Computed values

Task: estimate the DD-r2SCANH result for SiAs2O7 (space group P63/m).
Answer: theoretical energy band gap 7.4 eV

Q: What does PBEsol give for intermetallic CaAl$_2$ (space group No. 166) (in the CaSn$_2$ lattice)?
A: The theoretical energy band gap is 0.0 eV.

Q: What does r2SCAN give for Ca$_3$MgZn$_2$N$_2$Bi$_2$ (space group No. 6)?
A: The theoretical energy band gap is 0.0 eV.

Task: estimate the r2SCAN+D3(BJ) result for a 2D sheet of SnGeBi$_4$Se$_8$ (+4% in-plane biaxial strain).
Answer: theoretical energy band gap 0.0 eV

Task: estimate the HSE06 result for SbTe (space group No. 225) (in the AsTe lattice).
Answer: theoretical energy band gap 0.0 eV

Q: What does GW (G0W0 from r2SCAN) give for LaAlSe$_2$ (lanthanum aluminum selenide) (space group No. 8) (at 6 GPa) (remark: doubtful)?
A: The theoretical energy band gap is 0.9 eV.

Task: estimate the PBEsol result for intermetallic YZrTiNi$_9$ (space group No. 160) ((0001) biaxial strain, ε = +1%).
Answer: theoretical energy band gap 0.0 eV

Task: estimate the PBEsol+D3(BJ) result for AgBiS2 (space group P4mm) (remark: doubtful: it relaxed to a cell whose proportions differ from the given one's by over 8%).
Answer: theoretical energy band gap 0.0 eV
As measured, AgBiS2 (phase not stated) has a band gap of 0.9 eV (reflectivity).